First-principles data

Task: estimate the LDA+SOC result for an ultrathin sheet of WSSe (two layers, parallel, Se over W).
Answer: computed lowest direct bandgap 0.862 eV

Q: What does LDA give for ZrTiMo$_2$N$_4$ (space group #25) (1 + 1 superlattice)?
A: The density of states N(E) averaged over approximately E$_F$ ± 0.4 eV is 0.534 states/eV per atom.